PBEsol on HSE06 geometries run on β-Si3N4 (space group P63/m), Ge on Si's site next to a vacancy of N, charge -2, spin 1/2, on the N site with 3 Si at a mean 1.74 Å, about Cs symmetry, nucleus: N with 2 Si at 1.69 to 1.72 Å and 1 Ge at 2.01 Å, 2.01 Å from the atom with the most spin finished: ¹⁴N isotropic hyperfine coupling constant = -2.51 MHz, ¹⁴N anisotropic hyperfine constant b (A∥ = a + 2b) = -0.17 MHz, e²Qq/h (¹⁴N) = -2.79 MHz, Voronoi atomic spin population ρ = -0.003 electrons